Calculated properties

| compound | symmetry | system | method | work function [eV] |
|---|---|---|---|---|
| SbVSe4 | Imma | (110) surface, 5.2 Å film | DFT-PBE | 4.58 |